O vacancy with added N near the amorphous Al₂O₃/amorphous InGa₃Zn₂O₈ interface, 0.7 Å into the amorphous Al2O3 from interface 1 by TASK (remark: one site in one model; the same calculation in HSE06 missed its lab check) => 0/-1 CTL referenced to the VBM of amorphous InGa₃Zn₂O₈ 1.23 eV
an O vacancy near the interface of amorphous HfO2 on amorphous InGa3Zn2O8, 1.7 Å into the amorphous InGa3Zn2O8 from interface 2, at a site bonded to 2 Ga + 1 In + 1 Zn by TASK (remark: one site in one model; the glass itself may hold the carrier; a nearby site is lower; a lower state of another sort isn't counted; includes a wider rearrangement of the stack; not converged with the cell's size; a lower structure may be missing; the same calculation in HSE06 missed its lab check) => +2/0 CTL referenced to the VBM of amorphous InGa₃Zn₂O₈ 1.93 eV